{"compound": "zinc-blende ZnS", "system": "B at the Zn position", "method": "DFT (r2SCAN)", "remark": "this charge state isn't settled", "distance between B and its nearest neighbor S in the 0 charge state [Å]": 1.99, "boron displacement from the lattice site in the 0 charge state [Å]": 0.10, "distance between B and its nearest neighbor S in the -1 charge state [Å]": 1.90, "boron displacement from the lattice site in the -1 charge state [Å]": 1.16}